DFT results

Calculations on the gas-phase reaction Sc(SH)3 → Sc(SH)2 + SH with PBE0-D3(BJ) (remark: not checked against measurements) yield a BDE at 298 K of 380.6 kJ mol⁻¹ and an entropy change of the reaction at 298 K and 1 bar of 154 J/(mol K).
With ωB97M-V//PBE0-D3(BJ), we obtain for the gas-phase reaction Fe(EtCp)2 → Fe(EtCp) + EtCp (remark: not checked against measurements; unsure, as CCSD(T) disagrees; a ground state's spin is unsure) a BDE at 298 K of 422.4 kJ mol⁻¹, a Gibbs free energy of reaction at 298 K and 1 bar of 349 kJ mol⁻¹, a Gibbs free energy of reaction at 500 K and 1 bar of 298 kJ mol⁻¹ and a Gibbs free energy of reaction at 700 K and 1 bar of 248 kJ mol⁻¹.
Calculations on the gas-phase reaction Ti(GeH3)Cl3 → TiCl3 + GeH3 with r2SCAN-D4//PBE0-D3(BJ) (remark: not checked against measurements) yield a BDE at 298 K of 170.1 kJ mol⁻¹.
With ωB97M-V//PBE0-D3(BJ), we obtain for the gas-phase reaction ZnCl(NH2) → Zn(NH2) + Cl a BDE at 298 K of 451.0 kJ mol⁻¹, a Gibbs free energy of reaction at 298 K and 1 bar of 413 kJ mol⁻¹, a Gibbs free energy of reaction at 500 K and 1 bar of 386 kJ mol⁻¹ and a Gibbs free energy of reaction at 700 K and 1 bar of 360 kJ mol⁻¹.
With CCSD(T)//PBE0-D3(BJ), we obtain for the gas-phase reaction SiF3(NiPr2) → SiF3 + NiPr2 (remark: not checked against measurements) a BDE at 298 K of 441.2 kJ mol⁻¹.
With ωB97M-V//PBE0-D3(BJ), we obtain for the gas-phase reaction SbMe2(NEt2) → SbMe2 + NEt2 (remark: not checked against measurements) a BDE at 298 K of 213.6 kJ mol⁻¹, a Gibbs free energy of reaction at 298 K and 1 bar of 159 kJ mol⁻¹, a Gibbs free energy of reaction at 500 K and 1 bar of 121 kJ mol⁻¹ and a Gibbs free energy of reaction at 700 K and 1 bar of 83 kJ mol⁻¹.
With ωB97M(2)//PBE0-D3(BJ), we obtain for the gas-phase reaction Hf(MeCp)2Me(OMe) → Hf(MeCp)2Me + OMe (remark: not checked against measurements) a BDE at 298 K of 452.1 kJ mol⁻¹.
With ωB97M-V//PBE0-D3(BJ), we obtain for the gas-phase reaction Si(tBu)4 → Si(tBu)3 + tBu a BDE at 298 K of 302.2 kJ mol⁻¹, a Gibbs free energy of reaction at 298 K and 1 bar of 226 kJ mol⁻¹, a Gibbs free energy of reaction at 500 K and 1 bar of 176 kJ mol⁻¹ and a Gibbs free energy of reaction at 700 K and 1 bar of 128 kJ mol⁻¹.
Calculations on the gas-phase reaction S(NMe2)2 → S(NMe2) + NMe2 with PBE0-D3(BJ) (remark: not checked against measurements) yield a BDE at 298 K of 195.1 kJ mol⁻¹ and an entropy change of the reaction at 298 K and 1 bar of 205 J/(mol K).
Calculations on the gas-phase reaction Ge(NMe2)4 → Ge(NMe2)3 + NMe2 with PBE0-D3(BJ) (remark: not checked against measurements) yield a BDE at 298 K of 283.3 kJ mol⁻¹ and an entropy change of the reaction at 298 K and 1 bar of 213 J/(mol K).
With r2SCAN-D4//PBE0-D3(BJ), we obtain for the gas-phase reaction AlMe3(OMe2) → AlMe3 + Me2O (remark: this method missed its lab check) a BDE at 298 K of 82.8 kJ mol⁻¹.
With PBE0-D3(BJ), we obtain for the gas-phase reaction Cu(acac)(NH3) → Cu(acac) + NH3 (acac: acetylacetonato) (remark: this method missed its lab check) a BDE at 298 K of 114.7 kJ mol⁻¹ and an entropy change of the reaction at 298 K and 1 bar of 128 J/(mol K).
With ωB97M(2)//PBE0-D3(BJ), we obtain for the gas-phase reaction ReCl(CO)5 → ReCl(CO)4 + CO (remark: not checked against measurements) a BDE at 298 K of 129.8 kJ mol⁻¹.
With ωB97M-V//PBE0-D3(BJ), we obtain for the gas-phase reaction Ta(allyl)Cl4 → TaCl4 + allyl (remark: not checked against measurements) a BDE at 298 K of 174.4 kJ mol⁻¹, a Gibbs free energy of reaction at 298 K and 1 bar of 120 kJ mol⁻¹, a Gibbs free energy of reaction at 500 K and 1 bar of 83 kJ mol⁻¹ and a Gibbs free energy of reaction at 700 K and 1 bar of 47 kJ mol⁻¹.
With ωB97M-V//PBE0-D3(BJ), we obtain for the gas-phase reaction MgCpMe → MgCp + Me (remark: not checked against measurements) a BDE at 298 K of 283.8 kJ mol⁻¹, a Gibbs free energy of reaction at 298 K and 1 bar of 241 kJ mol⁻¹, a Gibbs free energy of reaction at 500 K and 1 bar of 210 kJ mol⁻¹ and a Gibbs free energy of reaction at 700 K and 1 bar of 179 kJ mol⁻¹.
Calculations on the gas-phase reaction PH2(tBu) → PH(tBu) + H with PBE0-D3(BJ) yield a BDE at 298 K of 328.4 kJ mol⁻¹ and an entropy change of the reaction at 298 K and 1 bar of 119 J/(mol K).